methylated amorphous SiO2 with 2.8 Si-CH3/nm² and 1.4 OH/nm² (model of SiOCH), reaction OH* + Si(OH)(OtBu)3 → C12H27O4Si* + H2O (Si(OH)(OtBu)3 = tris(tert-butoxy)(hydroxy)silane) at a full inhibitor layer of (dimethylamino)trimethylsilane (bound by SiMe3(NMe2) + H* → SiC3H9* + C2H7N; 0.7 per nm²), simulation cell cross-section 1.45 nm²
functional: r2SCAN+rVV10
remark: one patch of a glass that a learned potential made; the slab may have a lower form
transition-state Bader charge of the reacting Si atom: 3.22 e
transition-state Bader charge of the reacting H atom: 0.67 e

Cl- and NH-capped β-Si3N4(0001) (6.0 and 6.0 sites/nm², respectively), reaction Cl* + RuO4 → RuO4Cl* (bound by one of its O in the place of that Cl), simulation cell cross-section 1.50 nm²
functional: r2SCAN+rVV10
transition-state Bader charge of the reacting Si atom: 3.13 e
transition-state Bader charge of the reacting Cl atom: -0.62 e
transition-state Bader charge of the reacting Ru atom: 2.40 e
transition-state Bader charge of the reacting O atom: -1.00 e